Crystal & Functional & Remark & Log10 of the high-pressure rate constant in s⁻¹ (200 °C) & Log10 of the high-pressure rate constant in s⁻¹ (300 °C) & Log10 of the high-pressure rate constant in s⁻¹ (400 °C) \\
\hline
gas-phase reaction Zr(tBu)Cl3 → ZrHCl3 + Me2C=CH2 & transition-state theory on ωB97M-V//PBE0-D3(BJ) & not checked against measurements & -0.3 & 2.2 & 3.9 \\
the gas-phase reaction TeH(vinyl) → TeH2 + C2H2 & transition-state theory on ωB97M(2)//PBE0-D3(BJ) & not checked against measurements & -14.1 & -9.0 & -5.5 \\
the gas-phase reaction GeCl3(OEt) → GeHCl3 + MeCHO & transition-state theory on PBE0-D3(BJ) & not checked against measurements & -15.8 & -10.6 & -6.9 \\
gas-phase reaction GaH2(OH) → GaH + H2O & transition-state theory on CCSD(T)//PBE0-D3(BJ) & not checked against measurements & -13.4 & -8.6 & -5.3 \\
gas-phase reaction Ti(NMe2)3(OtBu) → Ti(NMe2)3(OH) + Me2C=CH2 & transition-state theory on CCSD(T)//ωB97M-V & not checked against measurements & -15.1 & -10.0 & -6.5 \\
gas-phase reaction AlH2(NiPr2) → AlH2(NHiPr) + propene & transition-state theory on ωB97M-V//PBE0-D3(BJ) & not checked against measurements & -18.9 & -13.2 & -9.2 \\
gas-phase reaction Zn(NEt2)2 → Zn(NHEt)(NEt2) + C2H4 & transition-state theory on ωB97M-V//PBE0-D3(BJ) & not checked against measurements & -15.8 & -10.6 & -6.9 \\
gas-phase reaction Ta(NtBu)(NEtMe)3 → Ta(NtBu)H(NEtMe)2 + MeN=CHMe & transition-state theory on ωB97M-V//PBE0-D3(BJ) & not checked against measurements & -7.4 & -3.8 & -1.2 \\
gas-phase reaction Zr(NMe2)3(NEt2) → Zr(NHEt)(NMe2)3 + C2H4 & transition-state theory on PBE0-D3(BJ) & not checked against measurements & -16.3 & -11.1 & -7.5 \\
gas-phase reaction SnH3(OiPr) → SnH4 + Me2CO & transition-state theory on CCSD(T)//PBE0-D3(BJ) & not checked against measurements & -10.7 & -6.6 & -3.6 \\
gas-phase reaction SiCl3(O2CH) → SiHCl3 + CO2 & transition-state theory on ωB97M(2)//PBE0-D3(BJ) & not checked against measurements & -13.9 & -9.2 & -5.9 \\
gas-phase reaction Mo(NMe2)4 → MoH(NMe2)3 + MeN=CH2 & transition-state theory on PBE0-D3(BJ) & not checked against measurements; the saddle lies below the separated products; a ground state's spin is unsure; the products need a change of spin & 0.0 & 2.4 & 4.1 \\
the gas-phase reaction HfCp2(OiPr)2 → HfCp2H(OiPr) + Me2CO & transition-state theory on PBE0-D3(BJ) & not checked against measurements & -10.1 & -6.0 & -3.1 \\
gas-phase reaction Si(NHMe)(NMe2)3 → SiH(NMe2)3 + HN=CH2 & transition-state theory on r2SCAN-D4//PBE0-D3(BJ) & not checked against measurements & -22.6 & -16.5 & -12.2 \\
gas-phase reaction Zr(iPr)Cl3 → ZrHCl3 + propene & transition-state theory on ωB97M(2)//PBE0-D3(BJ) & not checked against measurements; the saddle lies below the separated products & -0.7 & 1.7 & 3.4 \\
the gas-phase reaction GaH2(vinyl) → GaH3 + C2H2 & transition-state theory on PBE0-D3(BJ) & not checked against measurements & -9.9 & -5.8 & -3.0 \\
gas-phase reaction PH2(OMe) → PH + MeOH & transition-state theory on CCSD(T)//PBE0-D3(BJ) & not checked against measurements; the products need a change of spin & -16.0 & -10.8 & -7.1 \\
gas-phase reaction Ti(NHEt)(NMe2)3 → Ti(NH2)(NMe2)3 + C2H4 & transition-state theory on ωB97M-V//PBE0-D3(BJ) & not checked against measurements & -17.4 & -12.1 & -8.3 \\
gas-phase reaction SiH3Me → SiH2 + CH4 & transition-state theory on r2SCAN-D4//PBE0-D3(BJ) & not checked against measurements & -17.4 & -11.9 & -8.1 \\
gas-phase reaction La(nPr)3 → LaH(nPr)2 + propene & transition-state theory on r2SCAN-D4//PBE0-D3(BJ) & not checked against measurements; the saddle lies below the separated products & 5.1 & 6.7 & 7.7 \\
gas-phase reaction Si(tBu)4 → SiH(tBu)3 + Me2C=CH2 & transition-state theory on ωB97M(2)//PBE0-D3(BJ) & not checked against measurements & -28.1 & -20.6 & -15.4 \\
gas-phase reaction Be(NEt2)2 → Be(NHEt)(NEt2) + C2H4 & transition-state theory on CCSD(T)//PBE0-D3(BJ) & not checked against measurements & -18.6 & -13.0 & -9.0 \\
the gas-phase reaction SiF3(NHEt) → SiHF3 + HN=CHMe & transition-state theory on ωB97M(2)//PBE0-D3(BJ) & not checked against measurements & -21.6 & -15.6 & -11.3 \\
gas-phase reaction BCl2(OiPr) → BHCl2 + Me2CO & transition-state theory on CCSD(T)//PBE0-D3(BJ) & not checked against measurements & -10.8 & -6.6 & -3.6 \\
gas-phase reaction PH2Me → PH + CH4 & transition-state theory on ωB97M(2)//PBE0-D3(BJ) & not checked against measurements; the program warned about an electronic state; the products need a change of spin & -15.0 & -9.9 & -6.3 \\
gas-phase reaction Bi(NEtMe)3 → BiH(NEtMe)2 + MeN=CHMe & transition-state theory on PBE0-D3(BJ) & not checked against measurements & -6.8 & -3.2 & -0.7 \\
gas-phase reaction TaCl4(OEt) → TaHCl4 + MeCHO & transition-state theory on ωB97M-V//PBE0-D3(BJ) & not checked against measurements; the saddle lies below the separated products & -6.8 & -3.3 & -0.8 \\
the gas-phase reaction SiMe2(NMe2)2 → SiHMe2(NMe2) + MeN=CH2 & transition-state theory on PBE0-D3(BJ) & not checked against measurements & -22.5 & -16.3 & -11.9 \\
gas-phase reaction SeHI → Se + HI & transition-state theory on PBE0-D3(BJ) & not checked against measurements; the products need a change of spin & -10.9 & -6.7 & -3.7 \\
the gas-phase reaction AlH2(OiPr) → AlH + iPrOH & transition-state theory on ωB97M-V//PBE0-D3(BJ) & not checked against measurements & -19.3 & -13.5 & -9.5 \\
gas-phase reaction B(OtBu)3 → B(OH)(OtBu)2 + Me2C=CH2 & transition-state theory on ωB97M(2)//PBE0-D3(BJ) & not checked against measurements & -12.4 & -7.6 & -4.3 \\
gas-phase reaction ZrCl3(NEtMe) → ZrCl3(NHMe) + C2H4 & transition-state theory on r2SCAN-D4//PBE0-D3(BJ) & not checked against measurements & -18.3 & -12.7 & -8.7 \\